Calculated properties

- monoclinic Hf5C3Si2 (space group #12), under 3 GPa: LDA lattice parameter a 5.567 angstrom, lattice parameter b 3.215 angstrom, c-axis lattice parameter 15.83 angstrom, density 11.62 g/cc, average nearest-neighbor distance ⟨d_NN⟩ 2.332 angstrom
- La2NiSiO6 (space group P4/mmm), at 6 GPa: PBEsol lattice parameter a 3.704 angstrom, c-axis lattice parameter 7.644 angstrom, density 7.293 g/cc, average nearest-neighbor distance ⟨d_NN⟩ 1.954 angstrom, Si-site bond length averaged over the 6 nearest neighbours 1.802 angstrom
- monoclinic ordered Sn0.5Si0.125Ge0.375 (space group #6): PBE lattice parameter a 7.199 angstrom, lattice parameter b 4.332 angstrom, c-axis lattice parameter 7.536 angstrom, density 5.093 g/cc, average nearest-neighbor distance ⟨d_NN⟩ 2.593 angstrom, angle β between the conventional lattice vectors a and c 90.01 deg
- frankdicksonite (BaF2), uniaxial strain ∥ [111]: +0.8%: PBE (remark: doubtful) lattice parameter a 6.245 angstrom, average nearest-neighbor distance ⟨d_NN⟩ 2.700 angstrom, shortest bond length from Ba to its first coordination sphere 2.700 angstrom [experimental value: unstrained BaF2 (Fm-3m): a = 6.2 Å (298 K)]
- trigonal ordered Ga2.5Al0.5N2P (space group #156), -1.5% biaxial strain parallel to (0001): PBE lattice parameter a 3.362 angstrom, c-axis lattice parameter 17.19 angstrom, density 4.872 g/cc, average nearest-neighbor distance ⟨d_NN⟩ 2.031 angstrom, shortest bond length from Ga to its first coordination sphere 1.970 angstrom, longest Ga–X distance (X = first-shell neighbor) 2.229 angstrom
- monoclinic ordered W0.5Mo0.5SSe (space group #6): r2SCAN+D3(BJ) lattice parameter a 5.598 angstrom, lattice parameter b 3.234 angstrom, c-axis lattice parameter 12.72 angstrom, density 7.236 g/cc, average nearest-neighbor distance ⟨d_NN⟩ 2.442 angstrom, angle β between the conventional lattice vectors a and c 90.48 deg
- trigonal TiMoAlC (space group #164): PBEsol lattice parameter a 3.021 angstrom, c-axis lattice parameter 13.45 angstrom, density 5.714 g/cc, average nearest-neighbor distance ⟨d_NN⟩ 2.261 angstrom, shortest bond length from Ti to its first coordination sphere 2.087 angstrom, longest Ti–X distance (X = first-shell neighbor) 2.087 angstrom
- rhombohedral CrTiSiN (space group #160), -2% biaxial strain parallel to (0001): PBEsol lattice parameter a 2.843 angstrom, c-axis lattice parameter 19.02 angstrom, density 5.312 g/cc, average nearest-neighbor distance ⟨d_NN⟩ 2.116 angstrom, shortest bond length from Cr to its first coordination sphere 1.918 angstrom, longest Cr–X distance (X = first-shell neighbor) 1.918 angstrom
- orthorhombic Ti2N2O (space group #36): PBEsol lattice parameter a 10.02 angstrom, lattice parameter b 5.979 angstrom, c-axis lattice parameter 5.423 angstrom, density 2.858 g/cc, average nearest-neighbor distance ⟨d_NN⟩ 1.842 angstrom, shortest bond length from O to its first coordination sphere 1.810 angstrom
- tetragonal CaSn3Se2S2 (space group #123), -1% biaxial strain parallel to (001): PBEsol lattice parameter a 5.775 angstrom, c-axis lattice parameter 5.852 angstrom, density 5.261 g/cc, average nearest-neighbor distance ⟨d_NN⟩ 2.887 angstrom, shortest bond length from Ca to its first coordination sphere 2.887 angstrom, longest Ca–X distance (X = first-shell neighbor) 2.926 angstrom
- rhombohedral Li2Mg2CO (space group #160): PBEsol lattice parameter a 3.668 angstrom, c-axis lattice parameter 17.45 angstrom, density 2.217 g/cc, average nearest-neighbor distance ⟨d_NN⟩ 2.150 angstrom
- rhombohedral ordered GdPd3Ga1.5Al7.5 (space group #155): PBE+U lattice parameter a 7.527 angstrom, c-axis lattice parameter 28.59 angstrom
- tetragonal Na2SnPbI6 (space group #83): PBE lattice parameter a 8.586 angstrom, c-axis lattice parameter 6.189 angstrom, density 4.124 g/cc, average nearest-neighbor distance ⟨d_NN⟩ 3.246 angstrom
- trigonal RbAgGeF6 (space group #156), uniaxial strain ∥ [0001]: +0.8%: PBE lattice parameter a 5.763 angstrom, c-axis lattice parameter 5.396 angstrom, density 4.066 g/cc, average nearest-neighbor distance ⟨d_NN⟩ 2.031 angstrom, shortest bond length from Ge to its first coordination sphere 1.831 angstrom, longest Ge–X distance (X = first-shell neighbor) 1.845 angstrom
- Ca4AlBi (space group P4mm): r2SCAN lattice parameter a 4.838 angstrom, c-axis lattice parameter 8.501 angstrom, density 3.307 g/cc, average nearest-neighbor distance ⟨d_NN⟩ 3.221 angstrom
- orthorhombic PdPt5Ge3 (space group #38): PBEsol lattice parameter a 3.542 angstrom, lattice parameter b 11.55 angstrom, c-axis lattice parameter 6.666 angstrom, density 15.82 g/cc, average nearest-neighbor distance ⟨d_NN⟩ 2.498 angstrom, shortest bond length from Ge to its first coordination sphere 2.439 angstrom
- orthorhombic Se (space group #51), -1.5% biaxial strain parallel to (001): r2SCAN+D3(BJ) lattice parameter a 8.159 angstrom, lattice parameter b 2.660 angstrom, c-axis lattice parameter 4.290 angstrom, density 5.635 g/cc, average nearest-neighbor distance ⟨d_NN⟩ 2.611 angstrom, shortest bond length from Se to its first coordination sphere 2.611 angstrom [experimental value: unstrained Se (hexagonal chains, P3121): density = 4.81 g/cm³ (298 K)]
- Pb2HfRuO6 (space group P4/mmm), at 9 GPa: PBE lattice parameter a 4.009 angstrom, c-axis lattice parameter 8.041 angstrom, density 10.15 g/cc, average nearest-neighbor distance ⟨d_NN⟩ 2.150 angstrom, shortest bond length from Ru to its first coordination sphere 1.960 angstrom, longest Ru–X distance (X = first-shell neighbor) 2.004 angstrom
- hexagonal MnSe (space group #194): PBEsol (remark: not the ground state) lattice parameter a 3.771 angstrom, c-axis lattice parameter 5.703 angstrom, density 6.333 g/cc, average nearest-neighbor distance ⟨d_NN⟩ 2.602 angstrom, shortest bond length from Se to its first coordination sphere 2.602 angstrom, longest Se–X distance (X = first-shell neighbor) 2.602 angstrom [experimental value: a = 3.87, c = 6.3 Å (NiAs type, powder, 4.2 K, neutron diffraction); MnSe (Fm-3m): density = 5.45 g/cm³]
- orthorhombic Mg7PbSe6Te2 (space group #38), uniaxial strain ∥ [001]: +2.4%: PBEsol lattice parameter a 4.291 angstrom, lattice parameter b 17.26 angstrom, c-axis lattice parameter 12.67 angstrom, density 3.915 g/cc, average nearest-neighbor distance ⟨d_NN⟩ 2.620 angstrom, shortest bond length from Se to its first coordination sphere 2.551 angstrom
- CdZrNi2In (space group Cmmm), +1% uniaxial strain along [001]: PBEsol lattice parameter a 9.485 angstrom, lattice parameter b 9.806 angstrom, c-axis lattice parameter 3.577 angstrom, density 8.702 g/cc, average nearest-neighbor distance ⟨d_NN⟩ 2.569 angstrom, shortest bond length from Cd to its first coordination sphere 2.702 angstrom
- rhombohedral ordered HgSe0.5Te0.5 (space group #160), under 1.5 GPa: PBEsol lattice parameter a 4.434 angstrom, c-axis lattice parameter 21.73 angstrom, density 8.183 g/cc, average nearest-neighbor distance ⟨d_NN⟩ 2.674 angstrom, shortest bond length from Hg to its first coordination sphere 2.627 angstrom, longest Hg–X distance (X = first-shell neighbor) 2.791 angstrom
- orthorhombic Cs4HFBr2 (space group #65): PBE lattice parameter a 11.78 angstrom, lattice parameter b 12.43 angstrom, c-axis lattice parameter 4.174 angstrom, density 3.868 g/cc, average nearest-neighbor distance ⟨d_NN⟩ 3.173 angstrom, shortest bond length from Cs to its first coordination sphere 2.933 angstrom
- rhombohedral TiMg (space group #166): PBEsol lattice parameter a 2.884 angstrom, c-axis lattice parameter 15.46 angstrom, density 3.228 g/cc, average nearest-neighbor distance ⟨d_NN⟩ 2.884 angstrom, shortest Ti nearest-neighbor distance 2.884 angstrom